Within r²SCAN+rVV10, neutral Co on the Zr site (CoZr) (next to 12 Co and 4 Zr) in Co8 Zn1 Zr3 in Cm, No. 8 (36-atom cell) is found to have a density of states within about 0.4 eV of the Fermi level of 0.865 states/eV per atom, a spin polarisation near the Fermi level of -42.84 %, a net spin moment of the cell of 32.5 μB and a largest spin moment on one atom of 1.795 μB. Within r2SCAN meta-GGA, Hf substituting for Zr in Zr4RhCo in I422 (1 in 16) is found to have a density of states within about 0.4 eV of the Fermi level of 1.112 states/eV per atom. Ba1 Pd1 Sr3 in I4mm, No. 107 was studied in DFT (PBEsol), where its density of states within about 0.4 eV of the Fermi level equals 0.773 states/eV per atom. W at the Zr position (WZr) in Ni2 Si2 Zr1 in I4/mmm, No. 139 (1 in 5) was studied in r²SCAN+SOC, where its density of states within about 0.4 eV of the Fermi level equals 0.542 states/eV per atom. A neutral vacancy on the C sublattice (VC) in C2 Ge1 In1 Sc4 in P-6m2, No. 187 (32-atom cell) was studied in r²SCAN+SOC, where its density of states within about 0.4 eV of the Fermi level equals 0.385 states/eV per atom. Within SOGGA, Co at the Cu position (CoCu) (12-fold site) in Al6 Cu7 in R-3m, No. 166 (1 in 28) is found to have a density of states within about 0.4 eV of the Fermi level of 0.318 states/eV per atom. Within DFT-LDA, Ga at the Si position (GaSi) in Pt1 Si2 in Pnnm, No. 58 (1 in 16) is found to have a density of states within about 0.4 eV of the Fermi level of 0.350 states/eV per atom. Neutral Ni on the Co site (NiCo) in Co1 Ni3 in P-6m2, No. 187 (36-atom cell) was studied in r²SCAN+rVV10, where its density of states within about 0.4 eV of the Fermi level equals 1.192 states/eV per atom, its spin polarisation near the Fermi level equals -74.00 %, its net spin moment of the cell equals 34.05 μB and its largest spin moment on one atom equals 1.975 μB. C3 Hf1 Ti2 in I4/mmm, No. 139 was studied in HSE06 hybrid DFT, where its density of states within about 0.4 eV of the Fermi level equals 0.100 states/eV per atom. Within DFT-LDA, a neutral vacancy on the Ru sublattice (VRu) in Ni1 Ru1 Sc1 Si2 in I-4m2, No. 119 (25-atom cell) is found to have a density of states within about 0.4 eV of the Fermi level of 0.499 states/eV per atom. Hf1 Ni1 Pt2 Si4 in Pm, No. 6 was studied in r²SCAN+SOC, where its density of states within about 0.4 eV of the Fermi level equals 0.337 states/eV per atom. Within LAK, K at the La position (KLa) in Ge4 La2 Mg1 Rh3 in P-4m2, No. 115 (1 in 8) is found to have a density of states within about 0.4 eV of the Fermi level of 0.580 states/eV per atom. W at the Mo position (WMo) in Al4 Cu1 Mo1 in P4/mmm, No. 123 (1 in 4) was studied in vdW-DF3-opt2, where its density of states within about 0.4 eV of the Fermi level equals 0.498 states/eV per atom. Within r²SCAN+SOC, neutral vanadium on the Zr site in Pt1 V3 Zr2 in P6<sub>3</sub>/mmc, No. 194 (36-atom cell) is found to have a density of states within about 0.4 eV of the Fermi level of 0.930 states/eV per atom. Within GFN1-xTB (tight binding), a neutral vacancy on the Si sublattice (VSi) (next to 4 Ge) in Ge6 Si1 Sn1 in Cm, No. 8 (48-atom cell) (remark: doubtful: a label or description may not fit the structure that was computed) is found to have a density of states within about 0.4 eV of the Fermi level of 0.216 states/eV per atom. As1 C6 P2 Se3 Zr12 in P-62m, No. 189 was studied in r2SCAN meta-GGA, where its density of states within about 0.4 eV of the Fermi level equals 0.344 states/eV per atom and its energy of mixing from Zr4C2PSe and Zr4C2AsSe in the P-6m2 structure equals 1.985 meV/atom.